Simulation summary

At the a calculation of effective masses (r2SCAN on HSE06's structure, without spin-orbit coupling) level, RbInO2 [R-3m] shows a mean hole mass in r2SCAN of 2.46 mₑ, a density-of-states mass of the electrons of 0.31 mₑ, an electron mass in the lightest direction of 0.29 mₑ, an electron mass in the heaviest direction of 0.37 mₑ, an electrons' distance to the next band at their edge of 2.96 eV and a density-of-states mass of the holes of 11.12 mₑ.